[DFT (PBEsol)] WTiS3Se, 2D slab (remark: doubtful): work function = 6.0 eV
[optB86b-vdW] NbV2MoO6 in R3 (remark: doubtful: it includes the strain energy of another functional's geometry): E_f = -2.3 eV atom⁻¹
[r2SCAN+rVV10] Mn6GaBi in P-6m2: calculated band gap E_g = 0.0 eV
[PBE+D3(BJ)] ordered In0.75Ga0.25Se0.75S0.25 in P3m1, -1.5% (0001) biaxial strain: mean atomic volume = 27 A^3/atom
[PBE+D3(BJ)] ordered AlSe0.5S0.5 in R3m: B_0 = 33 GPa
[DFT (PBE)] B5AlSb6 in Cm: E_f = 0.4 eV atom⁻¹
[GFN1-xTB (tight binding)] Mo3VS7Se in Cm, under 2 GPa pressure: mean atomic volume = 17 A^3/atom
[DFT (PBE)] chromium sulfur bromide (CrSBr), 2D slab, +2.4% in-plane uniaxial strain perpendicular to the shortest lattice vector: largest atomic spin magnetic moment = 2.933 μ_B, energy relative to the unstrained structure = 4.599 meV/atom, 2D uniaxial stress σ (positive in tension) = 2.195 N/m
[r2SCAN+rVV10] LaCrGe3 in P63/mmc, -3% biaxial strain in the (0001) plane, other dimensions held (remark: doubtful): energy relative to the unstrained structure = 32.28 meV/atom, mean biaxial stress (tension positive) = -9.709 GPa
[Tersoff (force field)] ordered Ge0.1875Si0.8125 in Cm, +2% axial strain along [100] at fixed cross-section: energy relative to the unstrained structure = 4.622 meV/atom, longitudinal stress in uniaxial tension (+) or compression (−) = 3.564 GPa
[DFT (PBEsol)] PtAg in Pm: calculated band gap E_g = 0.0 eV
[DFT (PBEsol)] NbZr2Te6 in C2/m: E_f = -0.7 eV atom⁻¹
[DFT (r2SCAN)] TiVO4 in P21/c, -0.5% (001) biaxial strain: N(E) within ~0.4 eV of E_F = 0.218 states/eV per atom, spin polarisation near the Fermi level = 99.80 %, largest atomic spin magnetic moment = 0.998 μ_B, energy relative to the unstrained structure = 0.808 meV/atom, mean biaxial stress (tension positive) = -2.195 GPa
[DFT (PBEsol)] CdCu3SnSiO8 in R3m, -1% (0001) biaxial strain (remark: doubtful: the gap is so narrow that the bands may be inverted): harmonic mean of the directional hole effective masses = 1.855 m_e
[DFT (PBEsol)] Ag2Li2Ta3NbO12 in R3, -1.6% biaxial strain in the (0001) plane: energy relative to the unstrained structure = 4.600 meV/atom, mean biaxial stress (tension positive) = -3.793 GPa
[DFT (PBEsol)] ordered Mg0.5Zn0.5O in Pmmn, -2% (010) biaxial strain: mean atomic volume = 9 A^3/atom